DFT results

| Formula | Symmetry | Theory | Result | measured |
|---|---|---|---|---|
| Sr₇Pb₂Nb₂N₆ | C2 | r2SCAN | density 5.34 g/cm³; energy above competing phases 52 meV/atom; cohesive energy 4.58 eV/atom | - |
| MnRhTe₄ | P2₁/m | r2SCAN | density 7.22 g/cm³; energy above competing phases 52 meV/atom; cohesive energy 3.35 eV/atom; states at Fermi level 0.41 per eV per atom | - |
| CsTa₂WS₆ | P6₃/mcm | r2SCAN | density 5.66 g/cm³; energy above competing phases -27 meV/atom; cohesive energy 5.52 eV/atom; states at Fermi level 0.29 per eV per atom | - |
| IrGeAs | Pmn2₁ | r2SCAN | density 11.03 g/cm³; energy above competing phases 6 meV/atom; cohesive energy 5.03 eV/atom | - |
| mercury(II) iodide nitrate | Pnma | r²SCAN+D4 | density 5.27 g/cm³; energy above competing phases -16 meV/atom | - |
| Ta₂S | P4/nmm | r2SCAN | density 12.54 g/cm³; cohesive energy 6.96 eV/atom; states at Fermi level 0.645 per eV per atom | - |
| Mg₂Ti₃Pt₂₃ | P4/mmm | r2SCAN | density 18.33 g/cm³; cohesive energy 5.90 eV/atom; states at Fermi level 0.792 per eV per atom | - |
| RbAlTe₂ | I4/mcm | r2SCAN | density 4.38 g/cm³; energy above competing phases 18 meV/atom; cohesive energy 3.19 eV/atom | - |
| molybdenum tetraboride | P6₃/mmc | r2SCAN | density 5.62 g/cm³; energy above competing phases 7 meV/atom; cohesive energy 6.34 eV/atom; states at Fermi level 0.11 per eV per atom | density 6.176 g/cm³ |
| Ir₂Ga₂Ge | Pbcn | r2SCAN | density 12.82 g/cm³; energy above competing phases 5 meV/atom; cohesive energy 5.22 eV/atom; states at Fermi level 0.04 per eV per atom | - |
| Ga₄Ti₇O₁₆ | R3̄m | r2SCAN | density 4.92 g/cm³; energy above competing phases 127 meV/atom; cohesive energy 6.04 eV/atom; states at Fermi level 0.13 per eV per atom | - |
| Hf4AlC3 | P63/mmc | r2SCAN | density 11.07 g/cm³; energy above competing phases 0 meV/atom; cohesive energy 7.43 eV/atom; states at Fermi level 0.16 per eV per atom | - |
| Rb2SnTe3 | P-1 | r²SCAN+rVV10 | density 4.38 g/cm³; energy above competing phases 21 meV/atom; cohesive energy 2.93 eV/atom | - |
| La7In3O2 | Cmmm | r2SCAN | density 6.88 g/cm³; energy above competing phases 39 meV/atom; cohesive energy 4.77 eV/atom; states at Fermi level 0.58 per eV per atom | - |
| K₂FeGeSi₂O₉ | P2₁/m | r²SCAN+U | density 3.44 g/cm³; energy above competing phases 84 meV/atom; states at Fermi level 0.05 per eV per atom | - |
| Ba₄Sc₂Hf₂O₁₁ | Ima2 | r2SCAN | density 6.61 g/cm³; energy above competing phases 42 meV/atom; cohesive energy 6.68 eV/atom | - |